Calculated properties

Task: estimate the HSE06 on r2SCAN geometries result for an O atom (bonded to 2 In and 2 Ga; 2.66 Å from the defect) at an O vacancy holding two H (charge 0; as two H on metals; the missing O was bonded to 3 In and 1 Zn; nearest metals In at 2.1 Å, In at 2.3 Å, Zn at 2.3 Å, In at 2.4 Å and Zn at 2.9 Å) in amorphous InGaZnO₄ (remark: such values missed their lab check; a learned potential made the glass; includes a lasting rearrangement of the glass).
Answer: quadrupole coupling C_Q of ¹⁷O 1.86 MHz

Q: What does r2SCAN ΔSCF on r2SCAN+rVV10 geometries give for a C atom (in C10H26HfN3; bonded to 2 H, N and C; one of 5 alike) of the adsorbed product of the step O-Hf(NEt2)3* → O-Hf(NHEt)(NEt2)2* + CH2=CH2 (earlier: Hf(NEt2)4 binds at O-H and loses NEt2 as HNEt2) on (101) surface of α-cristobalite SiO₂ with a single-silanol density of 4.9 nm⁻² (adsorbed at a surface density of 0.61 × 10¹⁴ per cm²) (remark: its lab check passed, but had no case like this; the product may have lower forms)?
A: The core-level C 1s binding energy (from the vacuum level of the adsorbate-free surface, calibrated to one measured line) is 290.74 eV.

Q: What does rev-vdW-DF2 give for a substitutional Mo impurity at a lattice site 2.2 Å beneath the (110) surface of Nb?
A: The height of Mo above the clean surface's top atoms is -2.26 Å, the displacement of Mo from the lattice site is 0.02 Å, the distance from Mo to the nearest Nb is 2.72 Å, the Bader charge of Mo is -0.51 e and the largest displacement of a host atom is 0.08 Å.

Task: estimate the optB88-vdW//rev-vdW-DF2 result for Al(CH3CH(CH2)CH3)F2 adsorbed on Al/Rh-terminated RhAl(110) (remark: the same calculation in rev-vdW-DF2 missed its lab check).
Answer: adsorption energy (negative if bound) -2.14 eV and formation energy (against Al(s), CH4(g), HF(g) and H2(g)) -2.56 eV

Task: estimate the ωB97M-V/C-PCM//B3LYP-D4 result for the aqueous cleavage of the Si-O bond of Si(OH)2(O⁻)-OSiH3 (a cluster model of SiO2 in an alkali) by OH⁻ (microsolvated by 3 extra waters, 1 mol/L etchant, associative route) (remark: this method missed its lab check; continuum solvation is poor at so high a charge).
Answer: Gibbs energy of the reactant complex relative to the separated reactants (25 °C) -3.1 kJ/mol, Gibbs energy of the first transition state relative to the separated reactants (Si-O forms, 25 °C) 50.1 kJ/mol, Gibbs energy of the intermediate relative to the separated reactants (adduct, 25 °C) 32.2 kJ/mol, Gibbs energy of the second transition state relative to the separated reactants (Si-O breaks, 25 °C) 36.8 kJ/mol and Gibbs energy of the product complex relative to the separated reactants (25 °C) -17.1 kJ/mol

Task: estimate the PBE0-D3(BJ) result for the gas-phase reaction WCl5(OiPr) → WCl5 + OiPr (remark: not checked against measurements; spin-orbit coupling is treated only roughly).
Answer: bond dissociation enthalpy at 298 K 271.0 kJ/mol and reaction entropy at 298 K and 1 bar 179 J/(mol K)

Q: What does optB88-vdW//rev-vdW-DF2 give for CH3F adsorbed on Mo(111) (remark: the same calculation in rev-vdW-DF2 missed its lab check on binding energies)?
A: The harmonic free energy of adsorption at 10 Pa (200 °C) is 0.58 eV, the harmonic free energy of adsorption at 10 Pa (300 °C) is 0.78 eV and the harmonic free energy of adsorption at 10 Pa (400 °C) is 0.97 eV.

Q: What does ωB97X-D3(BJ) give for gaseous CuF(NH2)⁻ (singlet, anion of: amidofluorocopper)?
A: The Hirshfeld charge on the Cu atom is 0.08 e, the Hirshfeld charge on the F atom is -0.56 e and the Hirshfeld charge on the amido ligand is -0.52 e.

Q: What does rev-vdW-DF2//r2SCAN+rVV10 give for atomic O adsorbed on chlorinated monoclinic HfO2(-111), with 2.3 terminal Cl and 6.9 bridging Cl per nm² (adsorbate surface density 0.76 × 10¹⁸ m⁻²) (remark: not checked against measurements; a bond of the surface opens)?
A: The adsorption energy (negative if bound) is -4.83 eV and the adsorption energy (against half a free O2 molecule) is -1.75 eV.

Task: estimate the r2SCAN+rVV10//rev-vdW-DF2 result for Co(tmeda)Cl₂* + Al(C₂H₅)₂* → Co(tmeda)Cl* + Al(C₂H₅)₂Cl* on the Al/Co-terminated CoAl(110) surface (tmeda: tetramethylethylenediamine) (remark: this method puts whole depositions too far uphill; the energy of spin polarization is rev-vdW-DF2's; the slab's lower magnetic state isn't used).
Answer: reaction energy (each species adsorbed separately) -0.64 eV

Q: What does r2SCAN on PBEsol geometries give for Rh-site Co impurity at the 60° dislocation (b = 1/2⟨110⟩) in rhodium (Rh) (Fm3̄m) (1/2⟨110⟩(111) slip system, dislocation line along ⟨110⟩, one defect every 8.0 Å along the dislocation) (remark: this method missed its lab check in other metals; relaxed with another moment than this method's)?
A: The binding energy to the dislocation (positive if they attract) is 0.30 eV.

Q: What does RPBE//rev-vdW-DF2 give for the reaction cod* → cyclo[CCH2CH2CHCHCH2CH2CH]* + H* on Ru(0001) (cod: 1,5-cyclooctadiene)?
A: The activation barrier from the adsorbed reactant is 0.22 eV and the energy of the transition state relative to the gas-phase reactant is 0.11 eV.

Q: What does hybrid DFT (HSE06) give for Sb on Al's site in InAl7N8 (Cm) (an ordered alloy, on the 2a site with 4 N neighbours at a mean 1.91 Å)?
A: The distance from the Sb atom to its nearest neighbour, N (charge -1) is 2.13 Å and the displacement of the Sb atom from the lattice site (charge -1) is 0.31 Å.

Task: estimate the PBEsol on HSE06 geometries result for nitrogen on the oxygen site in sinoite (disilicon dinitride oxide) (charge 0, spin 1/2, about Cs symmetry, nucleus: Si with 1 O at 1.62 Å and 3 N at 1.72 to 1.73 Å, 3.14 Å from the atom with the most spin, mean of 2 alike).
Answer: net spin on the atom (in its Voronoi cell) 0.000 electrons

Q: What does rev-vdW-DF2//r2SCAN+rVV10 give for the reaction HF(g) → HF(surface, split or whole) on initially bare GaAs(110) surface at HF coverage of 8.9 nm⁻² (cell area 1.35 nm²) (remark: r2SCAN+rVV10 missed its lab check on metals)?
A: The mean reaction energy (from zero up to this coverage) is -0.69 eV and the mean reaction energy (from 6.7 per nm² up to this coverage) is -0.58 eV.

Q: What does DFT (r2SCAN) give for C on Si's site in CaSi2 (R-3m) (the 6c Si site whose nearest neighbor is Si at 2.38 Å)?
A: The relaxation volume (192-site supercell) is -24.5 Å³, the distance from the defect atom to the nearest Si atom is 2.01 Å, the displacement of the C defect atom from the center of its site is 0.25 Å and the Bader charge of the C defect atom is -2.44 e.

Task: estimate the r2SCAN+rVV10 result for the reaction Si2Cl6 → Si(SiCl3)Cl2* + Cl* on Cu(111) (clean surface) (supercell area of 0.88 nm²).
Answer: Bader charge of the reacting Cu atom at the transition state -0.10 e, Bader charge of the reacting Si atom at the transition state 1.95 e and Bader charge of the reacting Cl atom at the transition state -0.72 e

Q: What does LAK on r2SCAN geometries give for an In atom (bonded to 6 O; 3.93 Å from the defect) at an O vacancy (charge +2; the missing O was bonded to 2 In and 1 Ga; nearest metals In at 2.1 Å, In at 2.2 Å, Ga at 2.2 Å, In at 3.2 Å and In at 3.9 Å) in amorphous indium gallium zinc oxide with an atomic ratio of In:Ga:Zn = 4:1:1 (remark: such values missed their lab check, which had only other elements; a learned potential made the glass)?
A: The quadrupole coupling C_Q of ¹¹⁵In is -283 MHz.

Task: estimate the PBEsol on r2SCAN+rVV10 geometries result for CaTiO₃ in the perovskite structure with 1 Y and 1 Al substituting for Ca and Ti, respectively, per 8 f.u. (single SQS, zero stress, space group P1, pseudocubic axes with a ≤ b ≤ c) (remark: not checked against measurements).
Answer: mean Born effective charge of O along a -2.97 e, mean Born effective charge of O along b -2.99 e and mean Born effective charge of O along c -2.93 e

Task: estimate the DFT (r2SCAN) result for vanadium replacing tin in rutile tin dioxide (P4₂/mnm) (charge state +1) (remark: such values missed their lab check).
Answer: initial-state O 1s binding-energy shift from the perfect crystal (mean over 2 atoms 1.9 Å from the defect's centre, the 3rd highest in value of 3 sorts there) 0.56 eV, initial-state O 1s binding-energy shift from the perfect crystal (mean over 2 atoms 1.9 Å from the defect's centre, the 2nd highest in value of 3 sorts there) 0.80 eV, initial-state O 1s binding-energy shift from the perfect crystal (mean over 2 atoms 1.9 Å from the defect's centre, the highest in value of 3 sorts there) 0.86 eV, initial-state O 1s binding-energy shift from the perfect crystal (mean over 3 atoms 3.6 Å from the defect's centre) 0.29 eV and initial-state O 1s binding-energy shift from the perfect crystal (one atom 3.7 Å from the defect's centre) 0.29 eV

Q: What does BEEF-vdW on rescaled rev-vdW-DF2 geometries give for Ir in place of one Sc atom 4.9 Å below the Al/Sc-terminated Al3Sc(111) surface (remark: the same calculation in rev-vdW-DF2 missed its lab check on pure metals)?
A: The substitution energy (Ir taken from solid Ir, Sc returned to solid Sc) is 1.29 eV.

Q: What does ωB97X-D3(BJ) give for gaseous Sn(NH2)3⁻ (singlet, anion of: triamidotin)?
A: The zero-point energy is 2.018 eV.

Task: estimate the a collision-limit estimate on r2SCAN-D4//PBE0-D3(BJ) result for the gas-phase reaction SiBr4 → SiBr3 + Br (remark: not checked against measurements).
Answer: log10 of an upper bound on the high-pressure rate constant in s⁻¹ (200 °C) -21.0, log10 of an upper bound on the high-pressure rate constant in s⁻¹ (300 °C) -14.3 and log10 of an upper bound on the high-pressure rate constant in s⁻¹ (400 °C) -9.5

Q: What does DFT (r2SCAN) give for substitutional Ag on the Al site at the Σ5(310)[001] symmetric tilt grain boundary of CsCl-type RuAl (1.18 at/nm² of solute) (remark: not checked against measurements)?
A: The segregation energy from the same sort of site in bulk RuAl (negative if bound) (most stable site) is -1.67 eV.